| compound | symmetry | method | E_f [eV per atom] |
|---|---|---|---|
| In₂SbTe₂ | #139 | r²SCAN | -0.29 |
| CuCrSe₂ | #160 | r²SCAN | -0.58 |
| CsP | #19 | r²SCAN+rVV10 | -0.57 |
| Hg₆(AsO₄)(BO₃) | #146 | r²SCAN | -0.90 |
| YAlSb₂O₈ | #13 | HSE06 | -2.29 |
| LaPtGe | #109 | r²SCAN | -1.20 |
| Li₂CuP | #216 | r²SCAN+rVV10 | -0.55 |
| KNb₃O₇ | #47 | r²SCAN | -2.73 |
| Mo2SbS2 | P21/m | r²SCAN+rVV10 | -0.62 |
| CsGaS₂-mC16 | - | r²SCAN | -1.25 |
| Na₃PS₄ | #217 | PBEsol | -0.90 |
| KBi | P4/mmm | r²SCAN+rVV10 | -0.43 |
| Mo5GaGe2 | I4/mcm | r²SCAN | -0.14 |
| NaPOS₂ | #4 | r²SCAN+rVV10 | -1.23 |
| NaBiTi₂O₆ | #25 | r²SCAN | -2.65 |
| ZnBeSi₄O₁₀ | #3 | r²SCAN | -2.83 |
| Cs₃Sn₂Cl₇ | #139 | r²SCAN+rVV10 | -1.80 |
| Rb₂Nb₃Sn₅I | #187 | r²SCAN | -0.35 |
| Hf6PbSn | Pm-3 | r²SCAN | -0.15 |
| LaOsSi | #198 | r²SCAN | -0.54 |
| CsMoAsO6 | Ima2 | r²SCAN | -1.86 |
| K₂AlSi | #129 | r²SCAN | -0.08 |
| ZrBi | #221 | r²SCAN+rVV10 | -0.32 |
| CaTi4N5 | R-3m | r²SCAN | -1.82 |